Computed values

When RuTa$_2$O$_7$ (No. 62) is calculated with r2SCAN+rVV10, the net magnetization is 0.00 Bohr magnetons per atom.
We ran r2SCAN+rVV10 on Bi$_2$ZnFeTe$_5$ (No. 2) and found that its volume per atom is 31.8 Å^3/atom.